Crystal, Space group, Case, Functional, Ionization potential [eV]
AgHg12Cd11O24, C2/m, (10-1) surface, r2SCAN, 5.2
Sb₁₄Te₁₃Se₈(0001), R3̄, -, r2SCAN+rVV10, 5.0
ilmenite sodium antimonate(0001), R3̄, -, r2SCAN, 5.6
RaAg₂GeS₄(001), I4̄2m, -, r2SCAN, 5.3
2H-LiTaS₂(0001), -, -, r2SCAN, 2.0
sodium copper gallium oxide (NaCu₇Ga₈O₁₆), C2/m, (120) slab, r2SCAN, 4.7
strontium cerium nitride (SrCeN₂), R3̄m, (101̄4) slab, r2SCAN+rVV10, 3.1
scandium indium telluride (ScInTe₃), Cmc2₁, (010) slab, r2SCAN+rVV10, 5.5
cesium yttrium selenide (CsYSe₄), P4/nbm, (001) slab, r2SCAN, 1.0
potassium gallium telluride (KGaTe₂), I4̄2d, (110) slab, r2SCAN+rVV10, 4.9
magnesium gallium selenide(0001), R3̄m, -, r2SCAN+rVV10, 5.3
Cd₃Te₂S(112̄0), P3m1, -, r2SCAN+rVV10, 5.7
USb₂O₆(001), C2/m, -, r2SCAN+rVV10, 6.0
zirconium molybdenum oxide (ZrMoO₄), I4₁/amd, (112) slab, r2SCAN, 5.4
Ag2HgGeSe2S2, C2, (100) surface, r2SCAN, 5.2
strontium calcium chromium oxide (Sr₄Ca₁₁CrO₁₆), I4/mmm, (112) slab, r2SCAN, 2.5
Cu₂ZnSiTe₂S₂(100), C2, -, r2SCAN, 4.7
sodium gallium telluride (NaGaTe₂), I4/mcm, (110) slab, r2SCAN+rVV10, 4.0
scandium molybdenum oxide (ScMoO₂), C2/c, (111) slab, r2SCAN+U+rVV10, 4.2
potassium aluminum telluride (KAlTe₂), C2/c, (001) slab, r2SCAN+rVV10, 5.0
lead platinum selenide (PbPtSe), P2₁3, (210) slab, r2SCAN, 4.6
Sr₂ZrSn(BO₃)₄(101̄4), R3̄, -, r2SCAN, 7.4
barium cadmium antimonide (Ba₂CdSb₂), Cmc2₁, (130) slab, r2SCAN+rVV10, 3.3
Ge₂As₂Te₅(0001), P3̄m1, -, r2SCAN+rVV10, 4.9